DFT results

formula	symmetry	system	theory	result
InGaNAs	P3m1	-	PBE	volume 19.7 Å³ per atom
Ta2SbAsO10	Pm	at 10 GPa	r²SCAN+D3(BJ)-ATM	volume 12.5 Å³ per atom
Ni3Si	Pm-3m	+2.4% biaxial strain in the (111) plane	PBE	volume 11.1 Å³ per atom
BaSrRu2O6	P4/mmm	-4.5% biaxial strain in the (001) plane	PBE	volume 12.4 Å³ per atom
ZrNiSi2	P4/mmm	-	PET-OMat-S (machine-learned potential)	elastic constant C44 63.59 GPa; Poisson's ratio (Hill average) 0.314; longitudinal speed of sound in a polycrystal 5.879 km/s; transverse speed of sound in a polycrystal 3.062 km/s; elastic Debye temperature 417.8 K
Ti2TaVGe2Si6	C2	-3% uniaxial strain along [010], other dimensions held	PET-OMat-S (machine-learned potential)	energy relative to the unstrained cell 11.82 meV/atom; uniaxial stress, positive in tension -9.209 GPa
HfZrO4	I41/a	-	r2SCAN	volume 11.1 Å³ per atom
GaSbP6	R3m	-1% biaxial strain in the (0001) plane	PBEsol	strain normal to the (0001) plane 1.410 %